DFT results

1. monoclinic ZrO2 (space group P21/c), Cl on O's site next to a vacancy of O, charge +2, spin 1/2, on the O site with 3 Zr at a mean 2.09 Å and the O site with 3 Zr at a mean 2.09 Å, about C1 symmetry, nucleus: Zr with 6 O at 2.05 to 2.27 Å, with the most spin: DD-PBE0 on HSE06 geometries (remark: not checked against measurements) quadrupole coupling eQVzz/h of ⁹¹Zr -42.0 MHz